Computed values

Hf3VC4 (space group Pm-3m, No. 221) / GGA-PBEsol / E_form -0.77 eV atom⁻¹
CuAl2-type dichromium boride / DFT-LDA / E_form -0.43 eV atom⁻¹
Zr3CuPd2Al3 (space group P-62m, No. 189) / SevenNet-0 (machine-learned potential) (remark: doubtful: it relaxed to a cell whose proportions differ from the given one's by over 8%) / E_form -0.66 eV atom⁻¹
lithium aluminum ditelluride (LiAlTe2) (space group P3m1, No. 156) / PET-OMat-S (machine-learned potential) / E_form -0.60 eV atom⁻¹
PtAu2Zn3 (space group P4/mmm, No. 123) / PET-MAD-S 1.6 (machine-learned potential) / E_form -0.36 eV atom⁻¹
NaIn3Sb2Te2 (space group P-4m2, No. 115) / GGA-PBEsol / E_form -0.28 eV atom⁻¹
MgZn3S3Se (space group R3m) / r2SCAN+D3(BJ)-ATM (remark: doubtful: it includes the strain energy of another functional's geometry) / E_form -1.14 eV atom⁻¹
L12-ordered Fe3Pt / MS-B86bl / E_form -0.14 eV atom⁻¹
SrMoF6 (space group C2/m, No. 12) / HSE (remark: doubtful: it includes the strain energy of another functional's geometry) / E_form -3.17 eV atom⁻¹
Nb2Ir3Pt3 (space group Fmmm, No. 69) / r2SCAN-L / E_form -0.56 eV atom⁻¹
MgC2 (space group P42/mnm) / rev-vdW-DF2 / E_form 0.31 eV atom⁻¹; vs measured: formation enthalpy = 21 kcal/mol (298 K)
ScCo3Al4 (space group Im-3m, No. 229) / MS-B86bl / E_form -0.19 eV atom⁻¹
MnGaSi (space group I4/mmm, No. 139) / PET-OMat-S (machine-learned potential) / E_form -0.26 eV atom⁻¹
PTeSe (space group C2/m, No. 12) / HSE (remark: doubtful: it includes the strain energy of another functional's geometry) / E_form 0.14 eV atom⁻¹
Zn2Cd2SeTe3 (space group Amm2, No. 38) / r2SCAN+SOC / E_form -0.59 eV atom⁻¹
CdIn2PbO6 (space group R3, No. 146) / SevenNet-l3i5 (machine-learned potential) / E_form -1.25 eV atom⁻¹
NbGa (space group Cmcm, No. 63) / r2SCAN-L / E_form -0.35 eV atom⁻¹
Zr2Ta3Ir (space group R-3m, No. 166) / GGA-PBEsol / E_form -0.38 eV atom⁻¹
MnAg3S4 (space group I-42m) / HSE / E_form -0.12 eV atom⁻¹
Rb2AgAsF6 (space group Fm-3m, No. 225) / PET-MAD-S 1.6 (machine-learned potential) / E_form -2.32 eV atom⁻¹
Nb3Ru6Mn2Fe (space group Immm, No. 71) / HSE / E_form -0.42 eV atom⁻¹
WRuNi2 (space group I4/mmm, No. 139) / LAK / E_form 0.10 eV atom⁻¹
HfRh2Zn (space group Pmmm, No. 47) / HSE / E_form -0.99 eV atom⁻¹
Ca2Rh (space group Fm-3m, No. 225) / r²SCAN / E_form -0.23 eV atom⁻¹
Ti2NbAl3 (space group Cmmm, No. 65) / AM05 / E_form -0.40 eV atom⁻¹
ScInS2 (space group R3m, No. 160) / HSE / E_form -1.44 eV atom⁻¹
Sr2BN2Br (space group R-3m) / revTPSS / E_form -1.45 eV atom⁻¹
SrPtCu (space group P-6m2) / PET-OMAD-S (machine-learned potential) / E_form -0.42 eV atom⁻¹
TaRh2In (space group Fm-3m, No. 225) / GGA-PBEsol / E_form -0.40 eV atom⁻¹
Sc2O2Se (space group P-3m1, No. 164) / GAM / E_form -2.43 eV atom⁻¹
HfZrTi2Si2 (space group Cm, No. 8) / GGA-PBEsol / E_form -0.74 eV atom⁻¹
rhombohedral scandium(III) fluoride (space group R-3c, No. 167) / r²SCAN / E_form -4.26 eV atom⁻¹; vs measured: ScF3 (Pm-3m): formation enthalpy = -1629.2 kJ/mol (298 K)